When polar orthorhombic (Pca21) HfO2 with La on 3.12% of the cation sites, Al on 3.12% of the cation sites and compensating vacancies on 1.56% of the O sites (stress-free, one quasi-random Hf30LaAlO63 cell, uniform polarization reversal with oxygen crossing the cation planes, through Pbcm) is calculated with PBEsol (remark: not checked against measurements), the ferroelectric switching barrier is 152.5 meV per formula unit, the relative energy of the reversed state (initial state = 0, dopants not redistributed) is 1.3 meV per formula unit and the spontaneous polarisation along c, taken as half the switched charge is 68.1 μC/cm2.